Computed values

barium copper oxide Ba$_2$CuO$_4$ in I4/mmm, on the lattice of Ba2AgO4 by PBEsol+DMFT → largest lasting moment of a d shell in the paramagnet 0.000 μB, largest instantaneous moment of a d shell 0.866 μB, mass enhancement of the quasiparticles 1.056
Mn3HgTe4 in P1, +3% uniaxial strain along [010] by PBEsol+DMFT → largest lasting moment of a d shell in the paramagnet 4.815 μB, largest instantaneous moment of a d shell 4.834 μB
TiPtS$_3$Te in P3m1 by PBEsol+DMFT → largest lasting moment of a d shell in the paramagnet 0.116 μB, largest instantaneous moment of a d shell 1.510 μB, mass enhancement of the quasiparticles 1.148
La$_2$Ni$_2$GeP in P$\bar{6}$m2 by PBEsol+DMFT → largest lasting moment of a d shell in the paramagnet 0.074 μB, largest instantaneous moment of a d shell 1.007 μB, mass enhancement of the quasiparticles 1.204
titanium vanadium nitride TiVN in P4/mmm, on the lattice of TiTaN by PBEsol+DMFT → largest lasting moment of a d shell in the paramagnet 0.878 μB, largest instantaneous moment of a d shell 2.236 μB, mass enhancement of the quasiparticles 1.793
MgNbVO$_2$F$_8$ in Cm, +3.6% uniaxial strain along [100] by PBEsol+DMFT → largest lasting moment of a d shell in the paramagnet 0.035 μB, largest instantaneous moment of a d shell 1.374 μB
Cs3NbO2S2 in Imm2 by PBEsol+DMFT → largest lasting moment of a d shell in the paramagnet 0.000 μB, largest instantaneous moment of a d shell 1.531 μB
rubidium vanadium iodide RbVI$_3$ in P6$_3$/mmc by PBEsol+DMFT (remark: not the ground state) → largest lasting moment of a d shell in the paramagnet 3.003 μB, largest instantaneous moment of a d shell 3.091 μB
TiAl$_3$Co$_4$ intermetallic in Im$\bar{3}$m by PBEsol+DMFT → largest lasting moment of a d shell in the paramagnet 0.179 μB, largest instantaneous moment of a d shell 1.588 μB, mass enhancement of the quasiparticles 1.398
VPd3 in Pm-3m, +2.4% biaxial strain in the (111) plane, other dimensions held by PBEsol+DMFT (remark: not the ground state) → largest lasting moment of a d shell in the paramagnet 1.883 μB, largest instantaneous moment of a d shell 2.529 μB, mass enhancement of the quasiparticles 2.785
MoSi2-type Ti2Pd in I4/mmm, -4.5% biaxial strain in the (100) plane by PBEsol+DMFT → largest lasting moment of a d shell in the paramagnet 0.122 μB, largest instantaneous moment of a d shell 1.667 μB, mass enhancement of the quasiparticles 1.171
FeRh$_2$In intermetallic in P4/mmm, -4.5% uniaxial strain along [100], other dimensions held by PBEsol+DMFT → largest lasting moment of a d shell in the paramagnet 2.947 μB, largest instantaneous moment of a d shell 3.084 μB
FeSi2 in Fmmm by PBEsol+DMFT → largest lasting moment of a d shell in the paramagnet 0.576 μB, largest instantaneous moment of a d shell 1.692 μB, mass enhancement of the quasiparticles 1.899
TaPd$_5$ intermetallic in Cmmm, +1.6% biaxial strain in the (010) plane by PBEsol+DMFT → largest lasting moment of a d shell in the paramagnet 0.019 μB, largest instantaneous moment of a d shell 0.740 μB, mass enhancement of the quasiparticles 1.024
lanthanum rhodium aluminum silicide LaRhAl$_4$Si$_2$ in P4/mmm by PBEsol+DMFT → largest lasting moment of a d shell in the paramagnet 0.013 μB, largest instantaneous moment of a d shell 1.076 μB, mass enhancement of the quasiparticles 1.003
Fe$_5$Ga intermetallic in Cmmm, +1.6% biaxial strain in the (001) plane by PBEsol+DMFT → largest lasting moment of a d shell in the paramagnet 2.273 μB, largest instantaneous moment of a d shell 2.590 μB
La3FeBi in R3m, +2% biaxial strain in the (0001) plane by PBEsol+DMFT → largest lasting moment of a d shell in the paramagnet 0.157 μB, largest instantaneous moment of a d shell 1.704 μB, mass enhancement of the quasiparticles 1.076
Pt$_4$Ni intermetallic in C2/m by PBEsol+DMFT → largest lasting moment of a d shell in the paramagnet 0.445 μB, largest instantaneous moment of a d shell 1.057 μB, mass enhancement of the quasiparticles 1.358
palladium selenide Pd$_4$Se in P$\bar{4}$2$_1$c, -3% biaxial strain in the (001) plane by PBEsol+DMFT → largest lasting moment of a d shell in the paramagnet 0.026 μB, largest instantaneous moment of a d shell 0.696 μB, mass enhancement of the quasiparticles 1.078
ZrPtCoZn intermetallic in I$\bar{4}$m2 by PBEsol+DMFT → largest lasting moment of a d shell in the paramagnet 0.809 μB, largest instantaneous moment of a d shell 1.552 μB, mass enhancement of the quasiparticles 2.414
nickel platinum oxide NiPtO$_3$ in R$\bar{3}$ by PBEsol+DMFT → largest lasting moment of a d shell in the paramagnet 1.858 μB, largest instantaneous moment of a d shell 1.906 μB
Ti$_3$ZnAl$_2$ intermetallic in P4/mmm by PBEsol+DMFT → largest lasting moment of a d shell in the paramagnet 0.362 μB, largest instantaneous moment of a d shell 1.712 μB, mass enhancement of the quasiparticles 1.369
ordered ZrNiGe$_{0.5}$Si$_{0.5}$ in P4mm, on the lattice of Nb2Ni2GeSi by PBEsol+DMFT → largest lasting moment of a d shell in the paramagnet 0.101 μB, largest instantaneous moment of a d shell 1.003 μB, mass enhancement of the quasiparticles 1.256
TiGeN$_2$O in Cc by PBEsol+DMFT → largest lasting moment of a d shell in the paramagnet 0.016 μB, largest instantaneous moment of a d shell 1.274 μB